Calculated properties

NaAcPb2Se4 [No. 139] was studied in DFT-PBEsol, where its volume equals 29 Å³/atom.
Within AM05+U, Cs2SrZnBr6 [Fm-3m] is found to have a volume of 35 Å³/atom.
Within DFT-r2SCAN, Mg3Zn3SSe2Te3 [No. 6] is found to have a volume of 27 Å³/atom.
Within DFT-PBEsol, Sn3GeO8 [P-4m2] (-2% biaxial strain in the (110) plane) is found to have a volume of 13 Å³/atom.